DFT results

Compound, Space group, Case, Method, Remark, Result, experiment
BaSi4O9, No. 188, "Ru substitutional on Si (Ru_Si) (4-fold site), on 1 of 8 sublattice sites", DFT-PBEsol, -, substitution energy 7.4 eV, -
Hf-Zr-Nb-Sn compound HfZrNb2Sn2, No. 107, "Ga substitutional on Sn (Ga_Sn) (next to 4 Hf, 4 Nb and 1 Zr), on 1 of 10 sublattice sites", HISS, -, density of states within about 0.4 eV of the Fermi level 0.433 states/eV per atom, -
MgZnSi2P4, No. 82, "Au substitutional on Mg (Au_Mg), on 1 of 5 sublattice sites", DFT (r2SCAN), -, lattice constant a 5.526 Å; lattice constant c 10.37 Å; mean distance from the doped site to its 4 nearest neighbours 2.425 Å; change in volume per atom -0.632 %, -
Bi2Sb2S3Te3, No. 6, -, sX-LDA, -, theoretical band gap 0.4 eV, -
Ba-Ca compound Ba5Ca, No. 189, "(10-10) facet, 6.4 Å slab", HSE12s, doubtful: it includes the strain energy of another functional's geometry, surface energy 0.3 J/m², -
BaSn5Te6, C2/m, "(010) surface, 20.4 Å film", rev-vdW-DF2, -, ionization potential 4.8 eV, -
AgNCO, No. 11, -, rev-vdW-DF2, -, hole mass (harmonic mean over directions) 1.493 m_e; shear modulus (Hill average) 6.04 GPa; Young's modulus (Hill average) 16.27 GPa; Poisson's ratio (Hill average) 0.347, -
Sr2FeO3, Immm, "neutral Kr interstitial, 30-atom cell", B3LYP, "doubtful: the cells may be in different spin or electronic states, so their differences needn't come from the stated change", theoretical widest gap near the Fermi level 1.772 eV; theoretical gap between filled and empty levels 1.772 eV; net spin moment of the cell 18 μB, -
Ni-Cu-Al compound Ni3Cu3Al2, No. 160, "Pt substitutional on Cu (Pt_Cu) (next to 4 Al, 1 Cu and 3 Ni), on 1 of 12 sublattice sites", rMS-RPBEl, -, density of states within about 0.4 eV of the Fermi level 0.541 states/eV per atom, -
hcp Sn, -, -, HSE12, -, theoretical band gap 0.0 eV, "Sn (α): band gap = 0.0 eV (300 K, direct)"
Al4SeS3Te2, No. 8, -, DFT (r2SCAN), -, density 3.378 g/cm³; mean distance to the nearest neighbour 2.354 Å; lattice constant a 12.43 Å; lattice constant b 7.167 Å; lattice constant c 7.150 Å; β of the conventional cell 123.8 °, -
InGa4BP6, No. 156, "Ge substitutional on P (Ge_P) (site 5 of 6), on 1 of 24 sublattice sites", DFT (r2SCAN), -, lattice constant a 3.808 Å; lattice constant c 18.92 Å; mean distance from the doped site to its 4 nearest neighbours 2.397 Å; change in volume per atom 0.492 %, -
Fe-Co-Pt compound Fe2CoPt9, No. 123, "neutral missing Co atom (v_Co), 48-site supercell", BEEF-vdW, not the ground state, density of states within about 0.4 eV of the Fermi level 1.089 states/eV per atom; spin polarisation near the Fermi level -34.09 %; largest spin moment on one atom 3.234 μB, -
Nb-Cu-Ni-Al compound Nb8CuNi3Al12, No. 166, -, hybrid DFT (HSE06), doubtful: it includes the strain energy of another functional's geometry, formation energy -0.6 eV per atom, -
SnPtS2Te2, No. 44, -, DFT (r2SCAN), -, volume 27 Å³ per atom, -
ε-Ti2N (101) surface, No. 136, 10.2 Å slab, DFT (r2SCAN), -, surface energy 2.7 J/m², -